Computed values

[EAM (force field)] Pt2Ni2Cu5Al (#5): bulk modulus B_0 = 139 GPa
[SevenNet-l3i5 (machine-learned potential)] NaInAs (P-1): bulk modulus B_0 = 23 GPa
[DFT (PBEsol)] Rh3Pt12Cu (P4/mmm): bulk modulus B_0 = 283 GPa
[r2SCAN meta-GGA] CdIn2SiAs4 (#121): bulk modulus B_0 = 63 GPa
[EAM (force field)] Co7CuAg2 (#38): bulk modulus B_0 = 143 GPa
[PET-OMat-S+D3(BJ) (machine-learned potential)] Zr2I5Cl (#38): bulk modulus B_0 = 14 GPa
[DFT (PBEsol)] Cd2Ge2P3As (#5): bulk modulus B_0 = 70 GPa
[PET-MAD-S 1.6 (machine-learned potential)] KRhSe2 (#166): bulk modulus B_0 = 58 GPa
[MACE-MPA-0 (machine-learned potential)] V5Si (Cmmm): bulk modulus B_0 = 182 GPa
[DFT (PBEsol)] Cd2Zn5S5Se2 (#160): bulk modulus B_0 = 68 GPa
[DFT (PBEsol)] ZrAg5 (#123): bulk modulus B_0 = 117 GPa
[PET-OMat-S (machine-learned potential)] CaLa2Cu3 (P4/mmm): bulk modulus B_0 = 45 GPa